First-principles data

| Formula | Symmetry | System | Functional | Remark | Result |
|---|---|---|---|---|---|
| ZnV3N2 | P6_3/mmc, #194 | - | PBEsol+DMFT | - | largest paramagnetic-state d-shell local moment at long times 0.325 μ_B; instantaneous d-shell moment (maximum over sites) 1.859 μ_B; quasiparticle mass enhancement 1/Z 1.382 |
| ScNaCs2Cl6 double perovskite | - | ε_biax = -1% in the (001) plane | HSE06 | doubtful | me* 2.50 m₀ |